Calculations on a neutral C interstitial in Co2PtCu5 in Cmmm (32-atom cell, from the pure elements) with MACE-MPA-0 (machine-learned potential) yield a formation energy E_f of 0.88 eV. Calculations on a neutral missing aluminum atom (site 2 of 2) in montebrasite (LiHAlPO5) (36-atom cell, from the pure elements) with GGA-PBEsol yield a formation energy E_f of 13.25 eV. Calculations on a neutral missing nitrogen atom (site 1 of 4) in monoclinic Al7GaN4P4 in No. 8 (48-atom cell, from the pure elements) with r²SCAN yield a formation energy E_f of 4.33 eV. With SevenNet-l3i5 (machine-learned potential), we obtain for a neutral Te vacancy (site 2 of 4) in Hf2ZrSe2Te4 in P3m1 (36-atom cell, from the pure elements) (remark: doubtful: it includes the strain energy of another functional's geometry) a formation energy E_f of 2.37 eV. With MACE-MPA-0 (machine-learned potential), we obtain for neutral yttrium on the magnesium site (site 1 of 3) in tetragonal Y4Mg5Ca in No. 123 (40-atom cell, from the pure elements) a formation energy E_f of 0.72 eV. Calculations on a neutral missing thallium atom (10-fold site) in tetragonal CoTl3Cl5 in No. 140 (36-atom cell, from the pure elements) with r2SCAN+rVV10 (remark: doubtful: it includes the strain energy of another functional's geometry) yield a formation energy E_f of 2.51 eV. Calculations on neutral indium on the tin site in tetragonal SnIn2Te in No. 122 (32-atom cell, from the pure elements) with r²SCAN yield a formation energy E_f of 0.63 eV. With LDA, we obtain for a neutral nickel self-interstitial in tetragonal Al8NiSc2 in No. 123 (44-atom cell, from the pure elements) (remark: doubtful: it includes the strain energy of another functional's geometry) a formation energy E_f of -0.54 eV.